Calculated properties

SrMgO2 (space group P4/mmm, #123)
functional: AM05
electron effective mass: 0.28 m_e